First-principles data

uncovered (111) face of iridium, Cl atom (in Cl3Si; bonded to Si; one of 2 alike) of reacted Si2Cl6 (split into Cl2Si (on Ir), Cl3Si (on Ir) and Cl (on Ir)), θ = 0.98 nm⁻² | RPBE ΔSCF on r2SCAN+rVV10 geometries (remark: its lab check passed, but had no case like this; other products may be lower) | Cl 2p3/2 XPS peak position on a Fermi-referenced binding-energy scale calibrated with one measured line 198.89 eV
one Ta atom on a free-standing 1H-WS2 sheet missing one complete WS_6 trigonal prism | HSE06+rVV10 on r2SCAN+rVV10 geometries (remark: not checked against measurements; the empty opening is metastable; leaving the opening costs more) | ΔE‡ for passage through the sheet, relative to the landing site 0.39 eV
gas-phase RuO2I fragmenting into RuOI and atomic oxygen | CCSD(T)//ωB97X-D3(BJ) (remark: not checked against measurements; some of this molecule's thresholds have a large triples correction; a ground state's spin is unsure) | 0 K bond dissociation energy 5.30 eV
hydroxylated wurtzite ZnO(0001) (5.6 bridging OH/nm²), C atom (bonded to 3 H and C) of intact adsorbed acetic acid, θ = 0.92 nm⁻² | HSE06 ΔSCF on r2SCAN+rVV10 geometries (remark: the slab has an unscreened polarization field; the slab's own field lowers the top's lines by roughly 0.2 eV against the substrate's; at best metastable, as a reacted form is lower; a bond of the surface opens) | EB(C 1s) (adsorbate-free surface E_vac = 0, calibrated to one experimental line) 288.03 eV
S at the Σ19 symmetric tilt GB with boundary plane (116) and tilt axis [1-10] in bcc Mo, 1.63 at/nm² of solute | PBEsol (remark: the same calculation in r2SCAN missed its lab check) | most negative segregation energy among the sites, from the most stable site in bulk Mo (negative = attractive) -3.01 eV
diamond cubic Si (Fd-3m, no. 227), complex of a substitutional gold dopant and a substitutional aluminum dopant, overall spin moment 1 μB when the defect charge is +1, 2 μB when it is 0 | HSE06 + one-dimensional multiphonon theory (remark: the spin is unsure; from an extrapolated curve; such values missed their lab check badly, and real capture can be far faster) | direct multiphonon-emission cross section for valence-band hole capture at 300 K, q = 0 2.1e-14 cm² | direct multiphonon-emission cross section for valence-band hole capture at 150 K, q = 0 1.2e-14 cm² | direct multiphonon-emission cross section for valence-band hole capture at 450 K, q = 0 2.5e-14 cm² | direct multiphonon hole capture coefficient at 300 K for the defect in charge state 0 3.3e-07 cm³/s | Ea of the hole-capture cross-section σp(T) around 300 K (initial charge state q = 0) 0.02 eV
otherwise H-covered Ge(001)-2×1, reaction Si3H8(g) → SiH(SiH3)2* + H* (dissociative adsorption) at the two atoms of one dimer (bare Ge and bare Ge), 2.56 nm² cell | RPBE//r2SCAN+rVV10 (remark: r2SCAN+rVV10 missed its lab check on barriers) | Ea from the adsorbed state 0.26 eV | ETS − E(separated reactants) 0.66 eV | activation energy of the reverse reaction 1.52 eV | ΔE‡_overall, largest rise from any state to a subsequent one 0.66 eV
Rh_Ru in a-Ru80P20, arithmetic mean over sites | r2SCAN (remark: this method missed its lab check; a learned potential made the glass; sites were chosen for an easy hop of the host's atom) | vacancy-hop activation energy relative to Ru self-diffusion (migration barrier difference minus binding energy) -0.18 eV
anti-NiAs-type RhB | r2SCAN (remark: not checked against measurements) | fraction of the total Fermi surface area in closed hole pockets 55 % | open-sheet share of the Fermi surface area 45 %
gas-phase reaction Nb(NEtMe)5 + H2O → Nb(NEtMe)4(OH) + HNEtMe | PBE0-D3(BJ) | imaginary frequency of the transition state (absolute value) 674 cm^-1 | breaking O-H bond length in the transition state 1.120 angstrom | breaking Nb-N bond length in the transition state 2.258 angstrom | N-H distance of the forming bond at the TS 1.415 angstrom | Nb-O distance of the forming bond at the TS 2.328 angstrom
amorphous In-Ga-Zn-O (In:Ga:Zn = 5:1:3), O atom (bonded to 2 In and 2 Zn; 3.68 Å from the defect) at an O vacancy (charge 0; the missing O was bonded to 1 Ga and 2 Zn; nearest metals Ga at 1.6 Å, Zn at 1.7 Å, Zn at 1.8 Å, In at 3.0 Å and Ga at 3.4 Å) | r2SCAN (remark: not checked against measurements; a learned potential made the glass; with the core hole its sign may differ) | ΔEB(O 1s, initial state) with respect to the pristine-film O average 0.26 eV | initial-state O 1s core-level binding energy shift relative to the same atom in the defect-free structure -0.01 eV
N on O's site in a stack of monoclinic HfO2(001) between TiN(111) electrodes, 1.1 Å from the electrode's outer plane at interface 1, at a site bonded to 2 Hf + 1 Ti, 6.3×10¹³ per cm² | LAK (remark: one site in one model; the defect moves or rebonds away from this site; only its sign was checked against measurements) | electron injection barrier shift (positive = EWF increase) -0.02 eV
CH3C(CH3)O on a C54 TiSi2(131) surface terminated by both Si and Ti atoms (indexed with a < b < c) | rev-vdW-DF2 (remark: this method missed its lab check on binding energies) | harmonic Gibbs free energy of adsorption at 10 Pa and 200 °C -0.59 eV | harmonic Gibbs free energy of adsorption at 10 Pa and 300 °C -0.30 eV | harmonic Gibbs free energy of adsorption at 10 Pa and 400 °C -0.02 eV
clean alpha-Al2O3 (0001), ordered monolayer of the carboxylic acid C13H23F3O2 (R-COOH → RCOO* + H*, R = 12,12,12-trifluorododecyl, H* on a surface anion) | r2SCAN+rVV10 on rev-vdW-DF2 geometries (remark: this kind of calculation missed its lab check; at one density or more, includes a rearrangement of the surface; at one density or more, a surface atom has sunk, which raises the work function, and another form may be as low) | most stable coverage by energy per molecule (among 2.56, 3.41 and 3.83) 3.83 molecules/nm²
the gas-phase dissociation TeCl(SMe)⁻ → TeCl⁻ + SMe | ωB97M-V//ωB97X-D3(BJ) (remark: not checked against measurements) | reaction energy for dissociation at 0 K 1.67 eV
a-InGaZnO4 at a low density of 5.24 g/cm³, Ga atom (with a share of the trapped electrons; neighbours O at 1.86, 1.89 and 1.95 Å; nearest metal Ga at 2.58 Å; 1.44 Å from the defect) at an O vacancy holding one H (charge -1; as H on metal; the missing O was bonded to 2 Ga and 1 Zn; nearest metals Ga at 1.4 Å, Ga at 1.4 Å, Zn at 1.9 Å, Ga at 3.8 Å and In at 3.8 Å) | HSE06 on r2SCAN geometries (remark: such values missed their lab check; a learned potential made the glass; metals trap two of the electrons, and in HSE06 such forms are almost never as stable as charge +1) | gallium-71 quadrupolar coupling C_Q -17.6 MHz | EFG tensor asymmetry 0.59